Simulation summary

Q: What does DFT-LDA give for SrRh$_{2}$B$_{2}$N in I4/mmm, No. 139 (under an applied pressure of 5 GPa)?
A: The mean density of states in a window of roughly ±0.2 eV centred on E$_{F}$ is 0.254 states/eV per atom.

Q: What does r²SCAN give for ordered ReS0.5Se0.5Te in P3m1?
A: The mean density of states in a window of roughly ±0.2 eV centred on E$_{F}$ is 0.561 states/eV per atom and the largest on-site spin moment is 0.822 μ_B.

Q: What does r2SCAN+D3(BJ) give for Sr5Ga in P4/mmm?
A: The mean density of states in a window of roughly ±0.2 eV centred on E$_{F}$ is 1.026 states/eV per atom.

Task: estimate the GGA-PBEsol result for ReIr$_{5}$ in Cmmm, No. 65 (ε$_{biax}$ = +3% in the (001) plane, all other strains zero).
Answer: mean density of states in a window of roughly ±0.2 eV centred on E$_{F}$ 0.831 states/eV per atom, E$_{strained}$ − E$_{unstrained}$ 64.56 meV/atom and mean in-plane stress (negative in compression) 22.63 GPa

Q: What does GGA-PBEsol give for AlTaGe in P4/nmm, No. 129?
A: The mean density of states in a window of roughly ±0.2 eV centred on E$_{F}$ is 0.417 states/eV per atom, the elastic stiffness c11 is 140.9 GPa, the elastic stiffness c12 is 154.0 GPa, the elastic stiffness c13 is 78.78 GPa, the elastic stiffness c33 is 303.0 GPa and the elastic stiffness c44 is 48.07 GPa.

Q: What does LAK give for Ta$_{5}$Pd$_{2}$ in I4/mmm, No. 139 (ε$_{biax}$ = +2.4% in the (001) plane, all other strains zero)?
A: The mean density of states in a window of roughly ±0.2 eV centred on E$_{F}$ is 0.856 states/eV per atom.

Q: What does r²SCAN give for TiTaNi$_{2}$Al$_{4}$ in Pmm2, No. 25 (uniaxial [001] strain of -1%)?
A: The mean density of states in a window of roughly ±0.2 eV centred on E$_{F}$ is 0.676 states/eV per atom, the E$_{strained}$ − E$_{unstrained}$ is 0.941 meV/atom and the uniaxial stress (tension positive) is -1.904 GPa.

Q: What does r²SCAN give for SrGa$_{3}$Si in I4mm, No. 107 (lattice fixed to that of SrAl$_{3}$Si) (remark: doubtful)?
A: The mean density of states in a window of roughly ±0.2 eV centred on E$_{F}$ is 0.257 states/eV per atom.